Relaxed structures from a DFT study of these cases:
- C on O's site with added F near the interface of amorphous Al2O3 on amorphous InGaZnO4
- C on O's site near the interface of amorphous Al2O3 on amorphous InGaZnO4

They can include metastable forms and reference structures, such as a clean host or a free molecule. Learned potentials proposed many of the starting structures, and made any amorphous part.

A periodic cell (Al52CFGa20In20O157Zn20, charge +2, net moment 1 μB), relaxed in HSE06:
271
Lattice="11 0 0 0 11 0 0 0 25.6374" pbc="T T T"
Ga 8.305 3.692 0.253
O 7.61 9.431 0.265
O 0.288 9.89 0.257
In 2.616 3.893 0.465
Zn 6.888 0.193 0.588
Zn 3.634 0.464 0.648
O 5.688 7.157 0.606
O 9.022 5.281 0.943
Ga 5.707 5.259 0.988
In 10.988 6.1 1.075
In 3.566 7.467 1.107
O 1.408 7.678 1.134
In 9.439 9.035 1.106
O 5.915 3.16 1.158
O 3.872 5.323 1.352
O 3.347 9.737 1.544
O 3.122 2.16 1.581
O 9.027 2.641 1.593
Zn 10.939 2.85 1.647
O 0.399 0.931 1.737
Zn 1.49 9.615 1.849
O 5.636 0.229 2.136
O 0.863 4.462 2.175
Ga 5.735 2 2.52
O 9.769 7.431 2.504
O 8.831 10.371 2.7
O 6.433 5.534 2.754
Zn 8.526 5.695 2.773
Ga 10.406 0.223 3.1
O 4.366 7.75 3.071
Ga 2.827 1.936 3.355
In 4.356 9.909 3.379
Zn 8.701 2.774 3.477
O 0.495 9.687 3.537
Zn 4.927 4.643 3.782
O 1.272 6.728 3.79
O 7.025 1.85 3.88
O 4.57 2.606 3.851
Ga 1.344 4.854 3.921
In 6.199 7.36 3.942
Ga 10.878 7.903 3.927
O 2.945 0.289 4.092
O 9.136 4.491 4.183
O 9.932 1.447 4.338
O 1.636 2.921 4.271
Zn 3.086 7.083 4.528
In 7.67 10.958 4.547
O 3.204 5.092 4.566
O 6.07 9.501 4.607
O 7.975 7.058 4.885
Zn 1.726 10.1 5.084
O 6.149 4.164 5.33
O 3.205 8.862 5.255
Ga 5.714 2.352 5.442
Zn 10.991 2.614 5.496
O 0.67 4.679 5.746
O 5.191 6.803 5.741
O 10.69 8.014 5.72
In 8.105 5.139 5.801
O 8.902 10.189 5.972
In 2.622 3.815 6.193
O 6.781 1.149 6.364
In 4.913 8.712 6.461
O 4.169 2.355 6.603
Zn 0.173 6.305 6.603
In 8.724 8.228 6.561
Zn 5.421 5.245 6.86
O 1.006 10.48 6.852
O 1.376 2.308 6.986
O 9.679 2.27 7.06
O 9.271 6.269 7.242
Zn 2.691 0.833 7.257
In 9.958 0.15 7.469
O 4.239 10.478 7.516
O 6.817 8.851 7.619
O 7.186 4.622 7.666
O 1.566 7.148 7.669
O 3.808 4.684 7.817
Ga 0.949 8.846 7.811
In 7.862 2.608 8.119
In 6.328 10.984 8.111
O 10.142 8.952 8.396
Ga 4.349 2.879 8.47
O 4.353 7.812 8.514
In 0.11 2.915 8.578
Zn 2.945 6.337 8.74
O 8.278 0.448 8.792
O 5.964 1.998 8.853
Zn 8.577 5.557 8.915
O 3.031 1.638 9.125
Ga 3.764 9.515 9.092
O 1.976 9.58 9.235
O 9.295 3.757 9.3
O 10.868 0.93 9.403
In 6.213 7.975 9.516
O 1.441 4.027 9.646
O 5.398 9.957 9.915
Zn 1.605 0.261 10.018
O 8.045 7.198 10.018
Ga 9.782 8.073 10.013
O 4.375 3.527 10.309
O 10.597 6.537 10.371
F 6.91 4.232 10.473
Ga 2.554 2.856 10.611
O 2.98 6.404 10.733
In 9.3 0.454 10.777
Zn 6.025 2.333 10.833
O 7.869 1.804 11.232
O 5.521 6.621 11.191
In 8.83 3.602 11.341
Ga 4.239 5.102 11.293
In 1.009 5.433 11.311
O 9.688 9.451 11.27
O 1.943 1.368 11.534
O 3.209 9.433 11.688
Zn 4.863 10.558 11.838
O 10.745 3.72 12.018
O 2.611 4.133 12.025
Zn 7.484 6.631 11.982
Ga 4.194 7.793 11.973
O 5.237 1.346 12.369
O 5.657 8.902 12.491
O 8.203 5.009 12.671
O 10.123 0.978 12.773
Ga 0.909 1.227 13.018
Ga 9.784 8.953 13.074
C 4.922 4.342 13.186
O 8.157 8.011 13.239
O 0.55 8.299 13.314
Ga 2.279 9.176 13.321
O 0.766 5.562 13.522
O 3.259 7.428 13.479
Al 10.98 4.035 13.723
Zn 2.974 3.572 13.785
O 5.919 4.127 13.773
Ga 6.232 1.344 13.884
Ga 6.65 8.846 14.013
O 1.583 10.823 13.951
O 7.75 2.392 14.085
O 1.145 2.718 14.171
Al 7.961 4.199 14.198
Al 0.677 6.971 14.509
O 9.553 9.977 14.564
O 6.584 10.62 14.55
In 9.297 1.061 14.807
O 9.624 4.072 14.834
O 3.12 9.287 15.101
O 7.444 5.59 15.204
Al 3.61 7.573 15.332
O 10.209 7.302 15.424
O 5.815 7.773 15.37
O 4.13 5.837 15.477
O 5.426 1.621 15.568
O 3.118 3.509 15.724
O 1.927 6.839 15.7
Al 1.996 10.493 15.714
Al 5.797 5.899 15.957
Al 8.714 6.579 16.046
Al 9.889 9.032 16.009
Al 1.334 2.578 16.118
O 10.568 2.014 16.249
Al 2.494 5.2 16.17
O 2.258 1.106 16.288
Al 6.345 0.262 16.361
O 8.142 0.37 16.447
O 0.789 4.328 16.361
O 8.285 8.303 16.445
O 0.488 9.731 16.413
Al 4.643 2.904 16.506
Al 9.945 3.732 16.664
O 5.784 4.225 16.768
Al 6.605 8.309 17.037
O 5.586 9.82 17.01
O 8.221 3.03 17.111
O 9.059 5.31 17.228
O 3.918 7.732 17.335
O 6.693 6.464 17.461
Al 7.364 4.507 17.557
O 2.74 10.25 17.675
Al 8.13 1.452 17.823
O 2.628 5.277 17.918
Al 4.169 9.342 17.913
O 4.173 2.156 17.988
O 1.524 2.596 18.109
Al 0.985 9.642 18.134
O 6.466 1.006 18.189
Al 2.634 1.122 18.171
Al 2.765 6.938 18.426
O 10.348 3.561 18.529
Al 1.18 4.381 18.569
O 1.413 8.017 18.617
O 10.239 9.163 18.65
O 6.816 8.508 18.809
O 0.892 0.264 18.901
O 9.389 0.986 18.928
Al 10.965 1.899 18.875
O 0.173 5.817 18.913
Al 9.516 5.111 19.247
Al 7.27 6.795 19.227
O 7.529 4.792 19.311
Al 10.733 7.498 19.345
Al 5.172 1.605 19.383
O 8.996 6.881 19.434
O 4.563 9.299 19.697
Al 9.512 10.379 19.697
O 3.428 0.867 19.85
O 3.497 6.759 20.016
Al 6.379 9.79 19.974
O 1.904 4.267 20.326
O 6.04 2.842 20.425
O 5.996 6.402 20.404
O 8.018 10.16 20.503
O 0.51 1.933 20.58
O 5.753 0.384 20.659
Al 0.982 0.196 20.795
Al 6.197 4.632 20.788
Al 4.852 7.716 20.846
O 2.062 9.752 20.847
Al 3.728 10.452 20.906
O 9.835 4.713 20.958
Al 2.975 5.464 21.075
O 0.149 7.49 21.064
O 10.432 10.425 21.155
Al 1.385 3.061 21.51
O 6.239 8.782 21.527
O 4.411 4.568 21.626
Al 6.665 1.677 21.752
Al 0.103 5.786 21.846
Al 1.698 8.166 21.819
O 3.626 8.283 22.059
O 8.321 2.334 22.209
O 1.873 6.28 22.18
Al 7.682 9.62 22.161
O 7.239 4.847 22.29
Al 8.922 4.192 22.386
O 2.744 2.454 22.512
O 1.069 0.421 22.584
O 0.505 4.006 22.659
O 3.95 10.969 22.66
O 7.025 0.103 22.949
Al 4.204 3.363 22.898
Al 10.655 10.23 22.927
O 9.108 9.06 23.025
O 5.663 2.389 23.07
O 9.817 5.923 23.11
Al 2.542 0.847 23.311
O 0.808 8.848 23.309
O 5.083 6.465 23.526
Al 6.619 5.756 23.681
Al 4.173 7.908 23.673
Al 5.399 10.819 23.669
Al 8.753 1.709 23.827
Al 9.314 7.441 23.783
O 10.034 0.518 24.186
O 9.359 3.506 24.172
O 7.611 7.153 24.196
Al 0.14 3.9 24.337
O 5.397 9.136 24.25
O 4.124 3.479 24.663
O 2.859 8.004 24.793
O 2.199 0.509 24.963
Al 5.758 2.62 24.974
Al 1.078 8.384 25.036
O 5.22 0.806 25.128
O 7.533 1.925 25.117
O 6.697 4.579 25.056
O 1.078 5.095 25.201
O 10.299 7.652 25.239
Al 6.582 8.205 25.192
O 0.605 2.548 25.361
Al 0.489 0.719 25.507

A periodic cell (Al52CFGa20In20O157Zn20, charge +1), relaxed in HSE06:
271
Lattice="11 0 0 0 11 0 0 0 25.6374" pbc="T T T"
O 0.285 9.882 0.248
Ga 8.299 3.697 0.268
O 7.609 9.423 0.262
In 2.601 3.879 0.462
Zn 6.886 0.184 0.59
O 5.698 7.144 0.625
Zn 3.632 0.458 0.656
Ga 5.694 5.24 1.002
O 9.002 5.284 0.981
In 10.975 6.091 1.082
In 3.556 7.448 1.101
O 1.396 7.671 1.127
In 9.439 9.032 1.11
O 5.897 3.143 1.155
O 3.855 5.318 1.312
O 3.349 9.721 1.533
O 3.105 2.149 1.58
O 9.034 2.63 1.581
O 0.389 0.913 1.735
Zn 10.945 2.833 1.655
Zn 1.491 9.614 1.841
O 5.638 0.212 2.139
O 0.865 4.448 2.166
Ga 5.757 1.984 2.526
O 9.778 7.43 2.505
O 8.836 10.369 2.691
O 6.417 5.482 2.769
Zn 8.533 5.699 2.831
Ga 10.411 0.211 3.121
O 4.348 7.708 3.058
Ga 2.831 1.923 3.358
In 4.348 9.87 3.376
Zn 8.72 2.749 3.473
O 0.505 9.676 3.531
Zn 4.959 4.6 3.846
O 1.283 6.705 3.77
O 7.058 1.838 3.853
O 4.578 2.573 3.853
Ga 1.356 4.833 3.916
In 6.187 7.311 3.943
Ga 10.9 7.89 3.92
O 2.942 0.265 4.072
O 9.165 4.454 4.2
O 9.973 1.455 4.348
O 1.641 2.914 4.268
Zn 3.093 7.056 4.523
In 7.615 10.901 4.521
O 3.215 5.069 4.561
O 6.07 9.406 4.553
O 7.985 6.978 4.855
Zn 1.732 10.087 5.09
O 3.213 8.844 5.236
O 6.165 4.087 5.38
Ga 5.686 2.281 5.457
Zn 10.972 2.64 5.515
O 0.682 4.682 5.748
O 5.186 6.76 5.743
O 10.713 8.002 5.707
In 8.135 5.066 5.835
O 8.929 10.171 5.916
O 6.586 0.878 6.198
In 2.625 3.812 6.202
In 8.734 8.213 6.525
In 4.901 8.677 6.472
O 4.14 2.336 6.609
Zn 0.203 6.311 6.621
O 1.01 10.478 6.846
Zn 5.456 5.221 6.893
O 1.356 2.303 6.968
O 9.621 2.304 7.119
O 9.293 6.272 7.214
Zn 2.691 0.823 7.26
In 9.946 0.168 7.431
O 4.21 10.444 7.524
O 6.822 8.808 7.581
O 7.215 4.621 7.703
O 1.592 7.149 7.692
O 3.818 4.675 7.815
Ga 0.964 8.85 7.828
In 6.323 10.968 8.076
In 7.937 2.652 8.442
O 10.159 8.956 8.386
Ga 4.341 2.88 8.478
O 4.353 7.801 8.509
In 0.151 2.947 8.573
O 8.278 0.385 8.752
O 5.97 1.993 8.798
Zn 2.965 6.309 8.794
Zn 8.558 5.63 8.893
O 3.009 1.656 9.115
Ga 3.765 9.495 9.114
O 1.974 9.593 9.246
O 9.421 3.92 9.32
O 10.877 0.958 9.376
In 6.238 7.965 9.499
O 1.48 4.079 9.623
O 5.424 9.95 9.892
Zn 1.624 0.294 9.999
O 8.109 7.235 10
Ga 9.828 8.102 10.02
O 4.392 3.517 10.312
F 6.959 4.283 10.408
O 10.715 6.633 10.45
Ga 2.559 2.905 10.627
In 9.339 0.47 10.758
Zn 6.027 2.386 10.829
O 3.092 6.401 10.789
O 7.978 1.974 10.867
O 5.611 6.686 11.153
In 8.914 3.728 11.344
O 9.692 9.483 11.276
In 1.078 5.47 11.364
O 1.947 1.392 11.524
Ga 4.334 5.047 11.45
O 3.226 9.434 11.657
Zn 4.899 10.534 11.814
Ga 4.193 7.758 11.944
O 2.577 4.144 12.043
Zn 7.47 6.688 11.989
O 10.8 3.714 12.053
O 5.366 1.3 12.313
O 5.631 8.897 12.529
O 10.117 0.984 12.746
O 8.233 5.081 12.669
Ga 0.905 1.267 13.002
Ga 9.79 8.986 13.079
C 4.916 4.15 13.231
O 8.161 8.053 13.254
O 0.554 8.341 13.336
Ga 2.3 9.196 13.301
O 3.254 7.462 13.477
O 0.732 5.604 13.552
Zn 3.12 3.426 13.784
Al 0.004 4.054 13.761
O 5.991 4.067 13.815
Ga 6.224 1.374 13.904
O 1.591 10.85 13.927
O 7.788 2.364 13.997
Ga 6.64 8.863 14.029
O 1.175 2.724 14.185
Al 7.896 4.212 14.156
Al 0.672 7.012 14.527
O 9.552 10.008 14.573
O 6.565 10.635 14.572
In 9.303 1.087 14.805
O 9.589 4.061 14.817
O 3.112 9.307 15.11
O 7.441 5.604 15.213
Al 3.605 7.586 15.322
O 10.203 7.332 15.445
O 5.798 7.78 15.378
O 4.115 5.846 15.477
O 5.429 1.639 15.586
O 1.922 6.863 15.715
Al 1.972 10.509 15.688
O 3.075 3.511 15.811
Al 5.785 5.894 15.938
Al 8.707 6.592 16.042
Al 9.868 9.057 16.019
Al 1.348 2.6 16.12
Al 2.486 5.209 16.158
O 2.242 1.103 16.3
O 10.568 2.024 16.254
Al 6.343 0.266 16.364
O 0.756 4.346 16.363
O 8.264 8.318 16.446
O 0.477 9.749 16.412
O 8.141 0.386 16.45
Al 4.623 2.923 16.515
Al 9.929 3.742 16.645
O 5.765 4.238 16.788
Al 6.583 8.306 17.038
O 5.58 9.83 17.023
O 8.205 3.042 17.107
O 9.05 5.323 17.23
O 3.914 7.744 17.342
Al 7.352 4.526 17.547
O 6.678 6.468 17.463
O 2.73 10.26 17.703
Al 8.123 1.467 17.824
O 2.603 5.293 17.915
Al 4.159 9.353 17.914
O 4.174 2.145 17.994
O 1.515 2.604 18.118
Al 0.979 9.653 18.129
O 6.469 1.002 18.209
Al 2.626 1.128 18.172
Al 2.749 6.95 18.416
O 10.334 3.569 18.526
Al 1.161 4.392 18.553
O 1.397 8.027 18.62
O 10.223 9.172 18.643
O 6.801 8.51 18.813
O 0.873 0.267 18.909
O 9.378 1 18.934
Al 10.956 1.91 18.873
O 0.158 5.826 18.92
Al 9.503 5.116 19.239
Al 7.256 6.797 19.224
O 7.517 4.798 19.309
Al 10.718 7.508 19.343
Al 5.168 1.609 19.387
O 8.982 6.888 19.44
O 4.554 9.309 19.702
Al 9.506 10.391 19.694
O 3.408 0.885 19.867
O 3.485 6.766 20.009
Al 6.371 9.799 19.97
O 1.89 4.272 20.323
O 6.037 2.843 20.433
O 5.985 6.404 20.408
O 8.01 10.17 20.502
O 0.496 1.936 20.584
O 5.736 0.386 20.668
Al 0.976 0.2 20.795
Al 6.192 4.635 20.785
Al 4.841 7.724 20.834
O 2.06 9.755 20.857
Al 3.723 10.466 20.906
O 9.821 4.714 20.953
Al 2.965 5.468 21.064
O 0.138 7.497 21.063
O 10.425 10.425 21.155
Al 1.377 3.064 21.505
O 6.231 8.786 21.525
O 4.4 4.569 21.622
Al 6.658 1.676 21.759
Al 0.092 5.788 21.834
Al 1.692 8.165 21.817
O 3.622 8.268 22.063
O 8.316 2.333 22.217
O 1.861 6.278 22.173
Al 7.675 9.621 22.157
O 7.231 4.845 22.294
Al 8.916 4.195 22.387
O 2.735 2.455 22.511
O 1.062 0.422 22.587
O 0.489 4.002 22.656
O 3.942 10.965 22.665
O 7.012 0.098 22.95
Al 4.196 3.364 22.897
Al 10.649 10.229 22.926
O 9.099 9.059 23.022
O 5.657 2.392 23.072
O 9.807 5.923 23.102
Al 2.534 0.847 23.313
O 0.8 8.844 23.308
O 5.072 6.446 23.552
Al 6.612 5.745 23.691
Al 4.166 7.892 23.674
Al 5.391 10.802 23.672
Al 8.75 1.712 23.837
Al 9.305 7.439 23.78
O 10.027 0.516 24.187
O 9.351 3.51 24.18
O 7.604 7.145 24.195
Al 0.132 3.893 24.336
O 5.391 9.119 24.255
O 4.112 3.465 24.661
O 2.849 7.993 24.788
O 2.196 0.503 24.964
Al 5.749 2.609 24.976
Al 1.068 8.373 25.034
O 5.214 0.794 25.127
O 7.525 1.916 25.12
O 6.695 4.57 25.065
O 1.06 5.092 25.199
O 10.288 7.645 25.236
Al 6.578 8.192 25.202
O 0.605 2.541 25.356
Al 0.485 0.711 25.509

A periodic cell (Al52CFGa20In20O157Zn20, net moment 1 μB), relaxed in HSE06:
271
Lattice="11 0 0 0 11 0 0 0 25.6374" pbc="T T T"
Ga 8.296 3.704 0.273
O 7.601 9.438 0.26
O 0.267 9.889 0.257
In 2.58 3.896 0.483
Zn 6.863 0.189 0.589
Zn 3.609 0.465 0.652
O 5.71 7.177 0.678
Ga 5.683 5.267 1.027
O 8.989 5.289 1.007
In 10.957 6.1 1.071
In 3.551 7.469 1.098
O 1.383 7.676 1.116
In 9.423 9.034 1.111
O 5.862 3.152 1.181
O 3.84 5.344 1.307
O 3.337 9.729 1.545
O 3.077 2.15 1.589
O 9.019 2.639 1.599
O 0.363 0.917 1.744
Zn 10.929 2.839 1.66
Zn 1.477 9.614 1.843
O 5.629 0.21 2.15
O 0.862 4.453 2.163
Ga 5.754 1.979 2.541
O 9.763 7.433 2.507
O 8.828 10.363 2.704
O 6.392 5.483 2.805
Zn 8.511 5.703 2.86
Ga 10.398 0.208 3.136
O 4.31 7.703 3.083
Ga 2.817 1.909 3.367
In 4.341 9.862 3.396
Zn 8.71 2.734 3.492
O 0.496 9.671 3.541
O 1.268 6.701 3.775
O 7.051 1.823 3.873
O 4.565 2.555 3.866
Zn 4.956 4.577 3.878
Ga 1.348 4.829 3.917
Ga 10.883 7.885 3.924
In 6.144 7.306 4.005
O 2.923 0.249 4.083
O 9.151 4.441 4.217
O 1.627 2.906 4.272
O 9.97 1.446 4.37
Zn 3.069 7.051 4.54
O 6.056 9.383 4.546
In 7.587 10.864 4.522
O 3.204 5.058 4.564
O 7.956 6.944 4.885
Zn 1.714 10.07 5.108
O 3.193 8.832 5.284
O 6.147 4.051 5.423
Ga 5.664 2.241 5.474
Zn 10.953 2.647 5.534
O 0.674 4.677 5.749
O 10.688 7.984 5.708
O 5.14 6.746 5.808
In 8.135 5.038 5.866
O 8.913 10.145 5.92
O 6.52 0.797 6.183
In 2.61 3.788 6.197
O 4.099 2.287 6.604
Zn 0.21 6.312 6.631
In 8.716 8.187 6.55
In 4.794 8.624 6.613
Zn 5.453 5.192 6.933
O 1.009 10.456 6.875
O 1.336 2.293 6.987
O 9.598 2.308 7.133
O 9.306 6.245 7.236
Zn 2.673 0.764 7.296
In 9.933 0.158 7.417
O 6.795 8.733 7.591
O 7.22 4.616 7.736
O 1.62 7.134 7.694
O 4.171 10.387 7.678
O 3.793 4.642 7.816
Ga 0.982 8.832 7.882
In 6.303 10.914 8.087
O 10.165 8.926 8.407
In 7.938 2.64 8.486
Ga 4.307 2.834 8.458
In 0.152 2.941 8.598
O 8.265 0.337 8.732
O 5.96 1.969 8.74
O 4.319 7.792 8.667
Zn 8.591 5.6 8.924
Zn 2.949 6.269 8.851
O 2.978 1.615 9.122
O 1.947 9.561 9.316
O 10.835 0.945 9.355
O 9.438 3.897 9.376
Ga 3.768 9.486 9.389
In 6.259 7.923 9.544
O 1.486 4.036 9.695
O 5.55 9.919 9.938
Zn 1.558 0.274 9.982
O 8.145 7.211 10.021
Ga 9.871 8.073 10.054
O 4.368 3.454 10.273
F 6.977 4.177 10.42
O 10.828 6.639 10.431
In 9.312 0.406 10.734
Ga 2.566 2.828 10.654
O 7.977 1.916 10.821
Zn 6.002 2.287 10.752
O 3.087 6.274 10.855
O 5.611 6.452 11.086
O 9.762 9.474 11.3
In 8.928 3.62 11.41
In 1.092 5.411 11.425
O 1.845 1.354 11.508
Ga 4.419 4.9 11.463
O 3.39 9.338 11.585
Ga 4.217 7.59 11.907
Zn 7.476 6.638 11.959
Zn 5.232 10.364 11.99
O 10.828 3.716 12.108
O 2.645 4.026 12.118
O 5.294 1.213 12.174
O 5.804 8.568 12.364
O 8.375 5.112 12.631
O 10.045 1.048 12.757
Ga 0.859 1.266 13.024
Ga 9.836 9.007 13.121
C 5.199 4.102 13.163
O 8.297 7.965 13.233
Ga 2.362 9.165 13.256
O 0.586 8.331 13.377
O 3.294 7.457 13.474
Ga 5.806 2.181 13.632
O 0.766 5.59 13.624
Zn 3.177 3.586 13.846
Al 0.015 4.041 13.831
O 7.614 2.583 13.918
O 6.02 4.862 13.901
Ga 6.736 8.673 13.949
O 1.617 10.82 13.86
O 1.153 2.691 14.215
Al 7.94 4.371 14.151
O 6.519 10.451 14.18
Al 0.668 7.019 14.592
O 9.563 10.069 14.598
In 9.129 1.191 14.732
O 9.58 3.954 14.847
O 3.157 9.318 15.072
O 7.652 5.704 15.276
Al 3.635 7.587 15.339
O 5.816 7.687 15.3
O 5.315 1.611 15.383
O 4.08 5.846 15.513
Al 5.833 5.766 15.576
O 10.238 7.359 15.569
Al 1.997 10.516 15.632
Al 6.227 0.104 15.75
O 3.116 3.512 15.77
O 1.937 6.899 15.758
Al 9.896 9.101 16.039
Al 1.315 2.575 16.107
Al 2.483 5.218 16.172
Al 8.741 6.662 16.247
O 7.859 0.516 16.288
O 2.263 1.108 16.262
O 10.529 1.985 16.284
O 0.771 4.331 16.333
O 0.527 9.769 16.385
Al 4.659 2.886 16.465
O 8.264 8.408 16.459
O 5.817 4.208 16.639
Al 9.882 3.677 16.696
O 5.585 9.862 16.828
Al 6.55 8.281 16.979
O 8.13 2.999 17.257
O 9.087 5.268 17.298
O 3.971 7.797 17.326
O 6.776 6.471 17.445
Al 7.32 4.568 17.552
O 2.77 10.287 17.679
Al 7.955 1.351 17.831
O 4.308 2.072 17.949
O 2.606 5.306 17.924
Al 4.23 9.424 17.861
Al 2.664 1.132 18.142
O 1.556 2.603 18.084
Al 1.024 9.662 18.097
Al 2.797 6.981 18.381
O 10.373 3.555 18.538
Al 1.169 4.39 18.569
O 1.427 8.039 18.603
O 10.245 9.172 18.587
O 6.527 0.677 18.657
O 9.381 0.925 18.782
Al 10.95 1.874 18.801
O 6.748 8.581 18.759
O 0.902 0.265 18.884
O 0.165 5.828 18.929
Al 9.494 5.125 19.224
Al 7.251 6.872 19.203
O 7.488 4.83 19.329
Al 10.744 7.518 19.316
O 8.989 6.926 19.389
Al 5.149 1.611 19.482
O 4.574 9.44 19.651
Al 9.521 10.383 19.655
Al 6.407 10.063 19.802
O 3.39 0.963 19.871
O 3.52 6.814 19.977
O 1.913 4.288 20.322
O 6.006 6.474 20.418
O 0.493 1.949 20.533
O 6.02 2.885 20.456
O 8.027 10.251 20.497
Al 0.998 0.222 20.772
Al 6.207 4.695 20.783
Al 4.884 7.841 20.769
O 5.607 0.441 20.886
O 9.804 4.75 20.945
O 2.112 9.807 20.874
Al 3.782 10.555 20.933
Al 2.985 5.519 21.043
O 0.15 7.535 21.039
O 10.456 10.416 21.11
Al 1.363 3.074 21.484
O 6.217 8.886 21.478
O 4.403 4.621 21.64
Al 6.628 1.737 21.804
Al 0.088 5.822 21.813
Al 1.711 8.205 21.799
O 3.645 8.263 22.044
Al 7.645 9.672 22.12
O 8.3 2.367 22.222
O 1.858 6.304 22.15
O 7.229 4.878 22.31
Al 8.917 4.222 22.39
O 2.723 2.483 22.514
O 1.028 0.471 22.573
O 0.462 4.005 22.64
O 3.892 10.969 22.736
Al 4.173 3.411 22.913
Al 10.634 10.249 22.894
O 7.046 0.145 23.008
O 9.079 9.083 22.984
O 5.644 2.453 23.112
O 9.81 5.958 23.087
Al 2.497 0.875 23.329
O 0.795 8.874 23.295
Al 6.607 5.755 23.718
O 5.063 6.453 23.653
Al 4.165 7.91 23.664
Al 5.387 10.821 23.673
Al 8.699 1.696 23.833
Al 9.291 7.473 23.759
O 10.002 0.521 24.182
O 9.331 3.53 24.185
O 7.604 7.155 24.21
Al 0.117 3.891 24.326
O 5.391 9.135 24.255
O 4.078 3.481 24.682
O 2.842 8.025 24.781
O 2.158 0.517 24.977
Al 5.723 2.634 25.004
Al 1.057 8.394 25.023
O 5.201 0.809 25.139
O 7.508 1.942 25.143
O 6.683 4.585 25.099
O 1.04 5.093 25.193
O 10.275 7.663 25.222
Al 6.566 8.2 25.207
O 0.571 2.546 25.361
Al 0.449 0.718 25.514
